{"compound": "Bi2CaPd3", "space_group": "#12", "method": "DFT (r2SCAN)", "net magnetization [μB per atom]": 0.00}
{"compound": "Sr24CrHf5O36", "space_group": "P-3", "method": "r2SCAN0", "remark": "the magnetic order is undecided", "highest magnetic moment on any atom [μB]": 1.73, "magnetic polarization J [T]": 0.02}
{"compound": "BCu2GaSe4", "space_group": "#82", "method": "HSE06+D3", "computed minimum direct band gap [eV]": 2.35, "computed band gap including spin-orbit coupling [eV]": 2.29, "density ρ [g/cc]": 5.81, "formation energy with respect to competing phases [meV per atom]": 9}
{"compound": "ThSiO4", "space_group": "I41/amd", "system": "neutral O vacancy, O-rich", "method": "hybrid DFT (HSE06)", "defect formation energy [eV]": 6.13}
{"compound": "SSb2Se2", "space_group": "#166", "method": "r2SCAN+D4", "interlayer slip barrier per unit area [meV/Å^2]": 1.94}
{"compound": "perovskite holmium scandium oxide", "method": "r2SCAN+rVV10", "modulus of rigidity (G) [GPa]": 92, "Young's modulus E [GPa]": 237}
{"compound": "GeK2S4Zn", "space_group": "#82", "method": "DFT (r2SCAN)", "r2SCAN electronic dielectric constant": 4.32}
{"compound": "BaMg6Ag4", "space_group": "P-6m2", "system": "(30-31) surface", "method": "DFT (r2SCAN)", "surface energy γ [J m-2]": 0.75}
{"compound": "Hf4N5Na (310)", "space_group": "#87", "method": "DFT (r2SCAN)", "work function Φ [eV]": 1.89}
{"compound": "As4S3Y8", "space_group": "#12", "method": "DFT-PBEsol", "density ρ [g/cc]": 5.24, "formation energy with respect to competing phases [meV per atom]": 20, "N(E_F) [per eV per atom]": 0.42}
{"compound": "Pd3PtSe4", "space_group": "#84", "method": "RPBE", "remark": "−0.42 eV and −0.01 eV on other faces", "E_ads(H) from RPBE [eV]": 0.17}
{"compound": "Sr4GeN4", "space_group": "P21/c", "system": "(110) surface", "method": "DFT (r2SCAN)", "surface energy γ [J m-2]": 0.89}
{"compound": "C16MoTa8Zr7", "space_group": "#2", "method": "DFT (r2SCAN)", "cell volume per atom [Å³/atom]": 11.8}
{"compound": "SnSe3", "space_group": "P21/m", "method": "rev-vdW-DF2", "cell volume per atom [Å³/atom]": 27.7}
{"compound": "AlCu2GaTe4", "space_group": "#121", "method": "r2SCAN+rVV10", "cell volume per atom [Å³/atom]": 26.9}
{"compound": "ordered Sn0.25Ge0.75", "space_group": "#115", "method": "r2SCAN+rVV10", "elongation of the Wulff shape": 1, "equilibrium morphology flatness": 1.09, "surface area fraction of the dominant form on the equilibrium crystal shape [%]": 30, "weighted surface energy of the Wulff shape [J m-2]": 1.015, "ΔE_f (5 nm particle) [eV per atom]": 0.247, "Wadell sphericity of the Wulff polyhedron": 0.97}
{"compound": "ordered NiGe0.25Si0.75 (012)", "space_group": "#11", "method": "RPBE", "E_ads(H) from RPBE [eV]": -0.47}
{"compound": "Bi3InS6", "space_group": "#11", "method": "r2SCAN+rVV10", "computed VBM–CBM gap [eV]": 1.53}
{"compound": "CuPt-ordered Ga2AsP", "space_group": "R3m", "method": "DD-RSH-CAM with spin-orbit coupling", "computed VBM–CBM gap [eV]": 1.83, "measured": "GaP0.5As0.5 (alloy, F-43m): band gap 2.05 eV"}
{"compound": "Ga3Ge2O14SbSr3", "space_group": "#150", "system": "point defect Cu_i", "method": "r2SCAN, against HSE06's band edges", "donor ionization energy [eV]": 0.52, "ionisation energy of the defect's deepest level with respect to the closer band edge [eV]": 2.47, "acceptor energy level E_A measured from the top of the valence band [eV]": 4.52}
{"compound": "As2FeO6", "space_group": "#162", "method": "hybrid DFT (HSE06)", "ΔH_f [eV per atom]": -1.36}
{"compound": "Sn3Ge", "space_group": "P-4m2", "system": "(112) surface", "method": "r2SCAN+rVV10", "work function Φ [eV]": 4.54}
{"compound": "GeIn2Na2Se6", "space_group": "#9", "method": "r2SCAN+rVV10", "hydrogenic donor binding energy [meV]": 67.4, "effective Bohr radius of a hydrogenic donor [Å]": 12.2, "static dielectric constant for point-charge screening": 8.9}
{"compound": "Si4Ti5 (110)", "space_group": "#92", "method": "DFT-PBEsol", "surface energy γ [J m-2]": 2.19}